{"formula": "gas-phase reaction IrCl3 → IrCl2 + Cl", "xc": "PBE0-D3(BJ)", "Ir-L bond length in the reactant (L = leaving ligand, bound through Cl) [Å]": 2.174, "cumulative Wiberg-Mayer bond order of the leaving ligand to the remaining fragment": 0.97, "relaxed bond force constant k_relaxed for the bond that dissociates [N/m]": 315, "q_Bader(LG), reactant (LG = leaving group) [e]": -0.27, "De (frozen fragment geometries) [kJ mol⁻¹]": 273}